DFT results

| Crystal | Space group | Theory | Remark | Bulk modulus [GPa] | measured |
|---|---|---|---|---|---|
| AgCuAsO₄ | I4̄, tetragonal | HISS | doubtful: it relaxed to a cell whose proportions differ from the given one's by over 8% | 62 | - |
| B₆AsP₃Sb₂ | P1, triclinic | PET-OMat-S (machine-learned potential) | - | 128 | - |
| Mg₂PtZn | P4/mmm, tetragonal | PBEsol | - | 94 | - |
| Ir₂Zn₃ | P3̄m1, trigonal | HSE06 | - | 152 | - |
| Ba₄BiTe₂Br | I4/mmm, tetragonal | PBEsol+D3 | - | 31 | - |
| 4H-carborundum | - | r2SCAN | - | 228 | bulk modulus = 220 GPa (4H, 300 K) |
| Ga3BN2P2 | P-4m2 | PET-OMAD-S (machine-learned potential) | - | 140 | - |
| Na₂PdS₂ | Cmc2₁, orthorhombic | PBEsol | - | 42 | - |
| Nb₂CrMn | Fm3̄m, cubic | HSE06 | - | 228 | - |
| Ba2SrCu6Al3 | C2/m | MACE-MPA-0 (machine-learned potential) | - | 45 | - |
| LiNbIrTl | F4̄3m, cubic | PBEsol | - | 167 | - |
| Sc₅GaN₆ | P2/m, monoclinic | r2SCAN | - | 213 | - |
| In₂BNSb₂ | Cm, monoclinic | PET-OMat-S (machine-learned potential) | - | 58 | - |
| Cu5NiCo2 | I4/mmm | EAM (force field) | - | 129 | - |
| Zr₄Ti₂O₃ | C2/m, monoclinic | SevenNet-0 (machine-learned potential) | - | 213 | - |
| Cd₂MgSeTe₂ | Cm, monoclinic | PET-MAD-S 1.6 (machine-learned potential) | - | 40 | - |
| LuSbSe | I4/mmm | SevenNet-0 (machine-learned potential) | - | 58 | - |
| AlAgSeS | P3m1 | PBEsol | - | 79 | - |
| Mg3HgS4 | Cmmm | PET-OMat-S (machine-learned potential) | - | 73 | - |
| NaLaIn2Br6 | R3 | PET-OMAD-S (machine-learned potential) | - | 19 | - |
| RbBa₂TlI₆ | R3, rhombohedral | PET-MAD-S 1.6 (machine-learned potential) | - | 12 | - |
| InAlBP₃ | Cm, monoclinic | PBEsol | - | 95 | - |
| Ag₄Cu₄BiSb₃ | P4̄3m, cubic | PBEsol | - | 92 | - |
| TiAl₂Si | I4̄m2, tetragonal | MACE-MPA-0 (machine-learned potential) | - | 118 | - |